First-principles data

At the r2SCAN level, alpha2-Ti3Al shows a calculated bandgap energy of 0.0 eV. Measurements on Ti3Al (P63/mmc) find a band gap of 0 eV (metallic, no gap). At the r2SCAN level, orthorhombic RaHg in Cmcm, orthorhombic shows a formation energy of -0.5 eV atom⁻¹. At the r2SCAN+rVV10 level, a (001) slab of tetragonal CaSn4Te5 in P4/mmm, tetragonal shows a surface energy σ of 0.3 J/m^2. At the DD-RSH-CAM with spin-orbit coupling level, trigonal Nb(BO3)(TeO3) in P3, trigonal shows a calculated bandgap energy of 5.0 eV. At the r2SCAN level, orthorhombic LiHo2O3 in Immm, orthorhombic shows a decomposition energy ΔEd (compound minus competing phases) of 112 meV per atom and a DOS(EF) of 0.17 per eV per atom. According to r2SCAN's bands fitted to HSE06's (with spin-orbit coupling), tetragonal Ba4BiNSe in I4mm, tetragonal (temperature: 600, bands: hse06, carriers: holes, doping: 19) has an Eg used (HSE06+SOC) of 0.78 eV. According to r2SCAN, a (1-10) slab of triclinic NaCa3Gd4Ti3Ta4NbO28 in P1, triclinic has a surface energy σ of 1.1 J/m^2. At the r2SCAN+rVV10 level, a (120) slab of orthorhombic PdO2 in Pnnm, orthorhombic shows a surface energy σ of 1.7 J/m^2. At the PBEsol level, the (10-12) surface of V6ON5 in P-62m shows a surface energy σ of 4.1 J/m^2. According to AMSET without the carriers' screening of phonons (r2SCAN's bands fitted to HSE06's, with spin-orbit coupling), CoSbS in Pbca (temperature: 900, bands: hse06, carriers: electrons, doping: 19) has an AMSET thermopower at n = 10¹⁹ cm⁻³ and T = 900 K of -615 μV/K, a (S²σ)_max (n-type, T = 900 K, AMSET) of 57.9 μW/(cm K²), an AMSET-calculated best-axis power factor (PF) at 900 K, maximized over electron concentration of 82.6 μW/(cm K²), a ratio of the maximum n-type power factor along the best axis to the worst-axis power factor at the same carrier concentration (AMSET, 900 K) of 1.9 and a maximum n-type thermoelectric figure of merit at 900 K for an assumed κL of 2.44. According to HSE06, SrLu3AlSiO9 in P21/c has a calculated direct band gap of 5.95 eV. According to r2SCAN, orthorhombic Sb2Si2O7 in Fdd2, orthorhombic has a net magnetic moment μ of 0.0 μ_B/atom. At the LDA level, Zr4Ti5As2 in Pbam shows a calculated density of 6.46 g/cm³, a decomposition energy ΔEd (compound minus competing phases) of 48 meV per atom and a DOS(EF) of 1.20 per eV per atom. According to r2SCAN, rhombohedral GaAl4 in R-3m, rhombohedral has a formation energy of 0.0 eV atom⁻¹. According to r2SCAN, Rb3Ba4AgHf2Zr2Nb4O24 in Cmm2 has a formation energy of -3.1 eV atom⁻¹. At the perturbation theory (r2SCAN) level, cubic NaBiTe2 in Fd-3m, cubic (temperature: 600, bands: hse06, carriers: holes, doping: 19) shows an electronic dielectric constant supplied to AMSET of 12.0.